We ran PBEsol ΔSCF on r2SCAN+rVV10 geometries on a surface Al atom (bonded to F and 4 O, and to N of the adsorbate; 1.6 Å below the adsorbate-free surface's top heavy atom) beside intact adsorbed trisilylamine on amorphous Al$_2$O$_3$ bearing 7.2 fluorine atoms per square nanometer (coverage 0.90 per nm²) (remark: its lab check passed, but had no case like this; one small patch, and a learned potential made the glass; the surface is metastable, as it has a lower form; its calibration, in a metal, may not carry over) and found that its aluminum 2p3/2 ionisation energy referred to the adsorbate-free surface's vacuum level after calibration against a single measured line is 81.41 eV.